When 3C-SiC (F-43m) is calculated with SCAN (remark: doubtful: it includes the strain energy of another functional's geometry), the E − E(R3m) is 0.77 meV per atom.